Simulation summary

compound  symmetry  system  functional  result  measured
Nb$_{15}$Co  Cmmm, orthorhombic  -  SevenNet-0 (machine-learned potential)  lowest q = 0 optical phonon frequency ν$_{opt}$ (minus sign if imaginary) 49.40 1/cm  -
YCuF$_{6}$  R$\bar{3}$m, rhombohedral  -  SevenNet-0 (machine-learned potential)  lowest q = 0 optical phonon frequency ν$_{opt}$ (minus sign if imaginary) -87.89 1/cm  -
InGa$_{4}$Al$_{2}$As$_{7}$  R3m, rhombohedral  -  MACE-MPA-0 (machine-learned potential)  lowest q = 0 optical phonon frequency ν$_{opt}$ (minus sign if imaginary) 29.72 1/cm  -
NaScTe$_{2}$  R$\bar{3}$m, rhombohedral  -  PET-OMat-S (machine-learned potential)  lowest q = 0 optical phonon frequency ν$_{opt}$ (minus sign if imaginary) 87.84 1/cm  -
rhombohedral KNbO$_{3}$  R3m, rhombohedral  -2% (10$\bar{1}$0) biaxial strain  PBEsol  lowest q = 0 optical phonon frequency ν$_{opt}$ (minus sign if imaginary) 114.1 1/cm; direction-averaged optical dielectric constant 5.648; isotropically averaged refractive index n(λ → ∞) 2.377  unstrained KNbO3 (Amm2): electronic permittivity 4.5 (single crystal, at 1060 nm, square of refractive index at 1.06 um), refractive index 2.2 (single crystal, at 633 nm)
ordered Cd$_{0.5}$Zn$_{0.5}$Se  P3m1, trigonal  -1.2% (0001) biaxial strain  Stillinger-Weber (force field)  lowest q = 0 optical phonon frequency ν$_{opt}$ (minus sign if imaginary) 74.74 1/cm  -
La$_{2}$MnFeO$_{6}$  R$\bar{3}$, rhombohedral  -  SevenNet-l3i5 (machine-learned potential)  lowest q = 0 optical phonon frequency ν$_{opt}$ (minus sign if imaginary) -256.7 1/cm  -
Ti$_{2}$Si$_{2}$CrC$_{5}$  P3m1, trigonal  -  PET-OMat-S (machine-learned potential)  lowest q = 0 optical phonon frequency ν$_{opt}$ (minus sign if imaginary) 78.70 1/cm  -
MgSnTe$_{2}$  P4/nmm, tetragonal  -  SOGGA  lowest q = 0 optical phonon frequency ν$_{opt}$ (minus sign if imaginary) 22.42 1/cm; reflectivity R(λ = 589 nm) 60.66 %; extinction coefficient at 589 nm 3.957; optical constant n at 193 nm 1.111; extinction coefficient at 193 nm 2.403  -
Pb$_{3}$P$_{4}$  P$\bar{4}$3m, cubic  -  PET-OMat-S (machine-learned potential)  lowest q = 0 optical phonon frequency ν$_{opt}$ (minus sign if imaginary) 71.70 1/cm  -
MgZrPd$_{2}$  P4/mmm, tetragonal  -  HSE06  lowest q = 0 optical phonon frequency ν$_{opt}$ (minus sign if imaginary) 89.95 1/cm  -
CoPtPd$_{2}$  Pmmm, orthorhombic  -  HSE06  lowest q = 0 optical phonon frequency ν$_{opt}$ (minus sign if imaginary) 93.42 1/cm  -
LaLuSi2  Amm2  -  HSE06  lowest q = 0 optical phonon frequency ν$_{opt}$ (minus sign if imaginary) 111.7 1/cm  -
Cs$_{4}$Cu$_{2}$PSb  Amm2, orthorhombic  -  r2SCAN  lowest q = 0 optical phonon frequency ν$_{opt}$ (minus sign if imaginary) 37.58 1/cm  -
MgSn$_{2}$Sb$_{2}$  R$\bar{3}$m, rhombohedral  -  PBEsol  lowest q = 0 optical phonon frequency ν$_{opt}$ (minus sign if imaginary) 59.05 1/cm  -
BaSiCl6  Fm-3m  -  PBEsol  lowest q = 0 optical phonon frequency ν$_{opt}$ (minus sign if imaginary) -42.16 1/cm; direction-averaged optical dielectric constant 2.642; isotropically averaged refractive index n(λ → ∞) 1.625; signed birefringence (n$_{ε}$ − n$_{ω}$) 0.000  -